Computed values

Cl/Ge(100) at a coverage of 9.4 nm⁻² (substrate initially bare with p(2×2) buckled dimers), recoil ejection of GeCl3 from the surface, kick along the outward normal to the group GeCl3 as a whole, which has 1 Ge-Ge bond to the surface and whose Ge lies 1.39 Å below the highest atom, 1.28 nm² cell at 0 K, one trajectory after a recoil of 2.729 eV by r2SCAN molecular dynamics (remark: may be off, as the trajectory didn't conserve energy well) => normal component of the GeCl3 kinetic energy after 34.08 fs 2.17 eV, normal component of the GeCl3 kinetic energy after 69.81 fs 1.41 eV, normal component of the GeCl3 kinetic energy after 114.46 fs 0.73 eV, normal component of the GeCl3 kinetic energy after 185.91 fs 0.25 eV, normal component of the GeCl3 kinetic energy after 315.41 fs 0.08 eV